First-principles data

r2SCAN+rVV10 gives Cs4CrSiP4 (#2) a mass density of 3.79 g/cm3, a signed distance to the hull of all other phases (positive above) of 30 meV per atom and a cohesive energy (E_coh) of 3.16 eV/atom.
r2SCAN gives Au3Zn (Pm-3m) a heat of formation of -0.12 eV/atom.
r2SCAN predicts that Fe(IO3)3 (P63) has a V/N of 15.1 Å^3/atom.
HSEsol gives rock-salt cadmium(II) sulfide a theoretical electronic band gap of 1.10 eV. In the lab, CdS (hexagonal (greenockite)) shows a band gap of 2.42 eV (direct).
r2SCAN predicts that NaCuF3 (sodium trifluorocuprate) (#55) has a heat of formation of -2.29 eV/atom.
r2SCANh gives PbGeTeO6 (#149) a magnetic moment per atom of 0.00 μ_B/atom.
r2SCAN predicts that EuBi2O4Cl (#123) has a magnetic moment per atom of 0.00 μ_B/atom.
r2SCAN+U predicts that Mn2SiO4 (manganese(II) orthosilicate) (#62) has a maximum magnetic moment on an individual atom of 4.26 Bohr magnetons, a volume magnetization μ0M of 0.00 T and an energetic preference for ferromagnetism over the lowest-lying alternative ordering of -23 meV per magnetic atom. Experimentally, it has an ordered moment of 4.33 μB (tephroite, single crystal, for Mn, 20 K, M2 site, antiferromagnetic component, in applied magnetic field, polarized neutron diffraction).
r2SCAN predicts that VO(AsO4) (P1) has a magnetic moment per atom of 0.00 μ_B/atom.
r2SCAN gives HfBe2 (#191) (spin-unpolarized) a G-modulus of 111 GPa and a modulus of elasticity of 259 GPa.
PBE predicts that Cs5Nb2S4Cl9 (#71) has a V/N of 33.0 Å^3/atom.
HSE06 predicts that CsCuMg2Se3 (#131) has a heat of formation of -1.12 eV/atom.
r2SCAN+rVV10 gives CsMnFeTe3 (#20) a maximum magnetic moment on an individual atom of 3.96 Bohr magnetons, a volume magnetization μ0M of 0.00 T and an energetic preference for ferromagnetism over the lowest-lying alternative ordering of -364.4 meV per magnetic atom.
r2SCAN predicts that Cs3RhO3 (#2) has a signed distance to the hull of all other phases (positive above) of 15 meV per atom.
HSE06 gives Zn3N2 (Ia-3) a V/N of 11.6 Å^3/atom.
r2SCAN gives γ-MgH2 (Pbcn) a mass density of 1.47 g/cm3, a signed distance to the hull of all other phases (positive above) of -263 meV per atom and a cohesive energy (E_coh) of 2.39 eV/atom. Experimentally, MgH2 (P42/mnm) has a cohesive energy of 658.3 kJ/mol (298 K). Experimentally, MgH2 (tetragonal, P42/mnm) has a density of 1.45 g/cm³ (298 K).
r2SCAN gives LuRu3Si2 (#191) a magnetic moment per atom of 0.16 μ_B/atom.
LDA predicts that Ca4MnO5 (#12) has a TDDFT reflectance at 58.4 nm of 2.3 %, a TDDFT reflectance at 30.4 nm of 2.68 %, a TD-DFT optical penetration depth δp at λ = 58.4 nm of 15.8 nm and a TD-DFT optical penetration depth δp at λ = 30.4 nm of 14.8 nm.
HSE06 (with PBE's spin-orbit coupling added) gives LiPbBr3 (#62) (gap: HSE06, wavelength: 589, thickness: 500) a theoretical band gap indirectness with SOC (E_dir − Eg) of 0.03 eV.
r2SCAN+U gives Ba2NiF6 (#139) a mass density of 5.54 g/cm3.
r2SCAN predicts that Cs4NiO2Br3 (#2) has a mass density of 3.84 g/cm3, a signed distance to the hull of all other phases (positive above) of 49 meV per atom and a cohesive energy (E_coh) of 3.40 eV/atom.
PBE gives tetragonal yttrium orthoniobate (#88) a heat of formation of -3.17 eV/atom.
r2SCAN gives L10-ordered FeAu a G-modulus of 50 GPa and a modulus of elasticity of 135 GPa.
r2SCAN+U gives FeRuSb2O8 (#44) a maximum magnetic moment on an individual atom of 3.97 Bohr magnetons, a volume magnetization μ0M of 0.00 T, a spin polarization ratio at the Fermi energy (absolute value) of 0.0 % and an energetic preference for ferromagnetism over the lowest-lying alternative ordering of -11.8 meV per magnetic atom.